Calculated properties

[ωB97M-V//ωB97X-D3(BJ)] gas-phase dissociation Rh(CO)(PMe3)⁻ → Rh(CO)⁻ + PMe3 (remark: not checked against measurements): D(0 K) = 1.63 eV
[ωB97M-V//ωB97X-D3(BJ)] gas-phase dissociation SiMe3(iBu)⁺ → SiMe3 + iBu⁺ (rearranged) (remark: not checked against measurements): D(0 K) = 1.49 eV
[ωB97M-V//ωB97X-D3(BJ)] gas-phase dissociation SnHEt2⁺ → SnEt2⁺ + H (remark: not checked against measurements): D(0 K) = 2.87 eV
[ωB97M-V//ωB97X-D3(BJ)] gas-phase reaction Ta(SH)₂⁻ → Ta(SH) + SH⁻ (remark: not checked against measurements; a ground state's spin is unsure): D(0 K) = 3.03 eV
[ωB97M-V//ωB97X-D3(BJ)] dissociation of CuCl(N₂)⁻ into Cu(N₂) and Cl⁻ in the gas phase (remark: not checked against measurements; a ligand is only loosely held, with no true bond): D(0 K) = 1.67 eV
[ωB97M-V//ωB97X-D3(BJ)] gas-phase dissociation GeH2(OMe)2⁻ → GeH2(OMe)⁻ + OCH3 (remark: not checked against measurements; the ion is at best metastable): D(0 K) = 1.55 eV
[ωB97M-V//ωB97X-D3(BJ)] gas-phase dissociation SnCl4(NMe3)⁻ → SnCl3(NMe3)⁻ (as loosely held pieces) + Cl (remark: not checked against measurements): D(0 K) = 2.14 eV
[ωB97M-V//ωB97X-D3(BJ)] the gas-phase dissociation CrOBr2⁺ → CrOBr⁺ + Br (remark: not checked against measurements; spin-contaminated; a ground state's spin is unsure): D(0 K) = 1.68 eV